Simulation summary

At the r2SCAN+rVV10 level, the band of the symmetric C-H stretch of CH3 bonded to Si (3 modes per cell) at the reacting site after the step O-H* + SiMe3(NMe2) → O-SiMe3* + HNMe2 on α-cristobalite SiO$_2$(101) with a single-silanol density of 4.9 nm⁻² (1.6 nm² per periodic cell) (remark: such values missed their lab check in r2SCAN+rVV10; the product may have lower forms) shows a harmonic wavenumber (intensity-weighted mean) of 3002 cm-1, an anharmonic wavenumber (Morse estimate) of 2875 cm-1 and a harmonic wavenumber with D in place of H of 2156 cm-1.